Computed values

ScTi₃Cu₂ (P4mm) by r2SCAN -> resistivity × MFP, worst axis 70.2 ×10⁻¹⁶ Ω m²
Ti₄AuC₂Sb (P-6m2) by r2SCAN -> resistivity × MFP, worst axis 16.3 ×10⁻¹⁶ Ω m²
La6Ge2Te3S (C2/m) by r2SCAN+rVV10 -> resistivity × MFP, worst axis 37.0 ×10⁻¹⁶ Ω m²
Zr₃Rh₉Sn₃Si₂ (P-62m) by r2SCAN -> resistivity × MFP, worst axis 61.4 ×10⁻¹⁶ Ω m²
Fe₃Ni₆Rh (P2₁/m) by r2SCAN -> resistivity × MFP, worst axis 16.3 ×10⁻¹⁶ Ω m², transport spin polarization 88 %
Sc₆PdZn₃ (P2₁/m) by r2SCAN -> resistivity × MFP, worst axis 42.7 ×10⁻¹⁶ Ω m², transport spin polarization -12 %
ScRuIn (Cmcm) by r2SCAN -> resistivity × MFP, worst axis 64.0 ×10⁻¹⁶ Ω m²
SrPdSn₂Ge (I4mm) by r2SCAN -> resistivity × MFP, worst axis 25.3 ×10⁻¹⁶ Ω m²
RaHg₄ (I4/mmm) by r2SCAN -> resistivity × MFP, worst axis 24.3 ×10⁻¹⁶ Ω m²
Ti₄NbMn (C2/m) by r2SCAN -> resistivity × MFP, worst axis 20.8 ×10⁻¹⁶ Ω m²
Ca4PtZn3 (Pmm2) by r2SCAN -> resistivity × MFP, worst axis 29.2 ×10⁻¹⁶ Ω m²
Ca₃Zn₂In₄ (C2/m) by r2SCAN -> resistivity × MFP, worst axis 42.4 ×10⁻¹⁶ Ω m²
AgAu₇Ga₂Sb₂ (I4/mmm) by r2SCAN -> resistivity × MFP, worst axis 44.0 ×10⁻¹⁶ Ω m²
SrMo₆Se₄S₄ (P1) by r2SCAN -> resistivity × MFP, worst axis 365 ×10⁻¹⁶ Ω m²
VNi₉Sn₂ (P4/mmm) by r2SCAN -> resistivity × MFP, worst axis 40.8 ×10⁻¹⁶ Ω m²
LaNiIrSnP (P4/nmm) by r2SCAN -> resistivity × MFP, worst axis 27.7 ×10⁻¹⁶ Ω m²